Calculated properties

LiAgCl2 (P-4m2); r2SCAN meta-GGA; electron effective mass: 0.43 m_e
ScAlCl6 (C2); r2SCAN+D3(BJ) (remark: doubtful); electron effective mass: 3.03 m_e
CaSbAsO6 (P312); r2SCAN meta-GGA; electron effective mass: 0.43 m_e
La3Au3SbAs2H3 (R3); mBJ; electron effective mass: 0.96 m_e
Th4N4I3Br (I4mm); r2SCAN+SOC; electron effective mass: 0.83 m_e
Sr2CdB2O6 (C2/m); r2SCAN meta-GGA; electron effective mass: 0.46 m_e
Be5SSe4 (R3m); r2SCAN meta-GGA; electron effective mass: 0.35 m_e
B5N2PAs2 (Cm); DFT (PBEsol); electron effective mass: 0.49 m_e